Calculated properties

TlAcNb2O7 (P4/mmm) | r²SCAN+SOC | valence spin splitting 0.00 meV | valence spin splitting coefficient α 0.00 eV Å | conduction spin splitting 0.00 meV | conduction spin splitting coefficient α 0.00 eV Å
C10H8O2 (P21) | r²SCAN+SOC | valence spin splitting 0.00 meV | conduction spin splitting 0.00 meV